We ran PBEsol on Cd2HgTe3 (Cmc21) and found that its elastic Debye temperature is 149.6 K.